DFT results

Q: What does AM05 give for a neutral Pt_{Sn} center (6-fold site) in rhombohedral Pt₂AgSn₄ (R3̄m, #166) (periodic cell with 28 atoms)?
A: The density of states within about 0.4 eV of the Fermi energy is 0.380 states/eV per atom.

Task: estimate the vdW-DF-cx result for tetragonal ScHf₄In₅ (P4/mmm, #123).
Answer: density of states within about 0.4 eV of the Fermi energy 0.697 states/eV per atom

Task: estimate the rev-vdW-DF2 result for orthorhombic LaPtSiGe (Amm2, #38).
Answer: density of states within about 0.4 eV of the Fermi energy 0.382 states/eV per atom

Task: estimate the HSE result for a neutral Laᵢ center in trigonal La₂Ir (P3̄m1, #164) (periodic cell with 27 atoms).
Answer: density of states within about 0.4 eV of the Fermi energy 0.736 states/eV per atom

Q: What does LDA give for a Pt_{Ru} center in cubic RuO₂ (Pa3̄, #205) (on 1 of 8 sublattice sites)?
A: The density of states within about 0.4 eV of the Fermi energy is 0.501 states/eV per atom.

Task: estimate the GGA-PBEsol result for a Cu_{Ni} center (site 3 of 3) in hexagonal NbNi₇ (P6̄m2, #187) (on 1 of 21 sublattice sites).
Answer: density of states within about 0.4 eV of the Fermi energy 1.286 states/eV per atom

Task: estimate the GGA-PBEsol result for monoclinic BaAg₇Zn₅ (Cm, #8).
Answer: density of states within about 0.4 eV of the Fermi energy 0.372 states/eV per atom

Q: What does WC give for hexagonal Ta₂W₃C₅ (P6̄m2, #187)?
A: The density of states within about 0.4 eV of the Fermi energy is 0.420 states/eV per atom.

Task: estimate the HSE result for a Mo_{Al} center in hexagonal Ti₂AlN (P6₃/mmc, #194) (on 1 of 8 sublattice sites).
Answer: density of states within about 0.4 eV of the Fermi energy 0.311 states/eV per atom

Q: What does HSE give for trigonal TiMo₂RuN₄ (P3̄m1, #164)?
A: The density of states within about 0.4 eV of the Fermi energy is 0.427 states/eV per atom.

Task: estimate the r²SCAN result for tetragonal TaNi₂Zn (P4/mmm, #123).
Answer: density of states within about 0.4 eV of the Fermi energy 0.583 states/eV per atom, G_VRH 77.31 GPa, Young's modulus (Voigt–Reuss–Hill average) 204.5 GPa, ν_H 0.323, polycrystalline P-wave velocity 5.006 km s⁻¹ and transverse wave speed c_T in a polycrystalline solid 2.561 km s⁻¹

Q: What does r2SCAN+D4 give for a neutral Cᵢ center in tetragonal La₂AuGa₇ (P4̄m2, #115) (periodic cell with 30 atoms)?
A: The density of states within about 0.4 eV of the Fermi energy is 0.281 states/eV per atom.